Computed values

[rev-vdW-DF2] reaction NbH(Cp)* → Nb(Cp)* + H* on Si-terminated NbSi2(10-12): Nb-H separation at the saddle point for the dissociating bond = 2.56 Å, imaginary frequency of the transition state (magnitude, rigid slab) = 471 cm^-1, q_Bader(ads) at the TS = 0.16 e, zero-point energy correction to the forward activation energy = -0.07 eV